Computed values

r2SCAN meta-GGA run on C interstitial solute at the 22° (10 9̄ 1̄ 7)/(5 1̄1 6 7) asymmetric GB in hcp-Ru, site ranked 31 of 101 from the most stable by a learned potential, 0.84 solute atoms per nm² (remark: not checked against measurements; the solute changed the boundary's structure) finished: segregation energy E_seg, referenced to the lowest-energy site in bulk Ru (negative means segregation is favorable) = -1.26 eV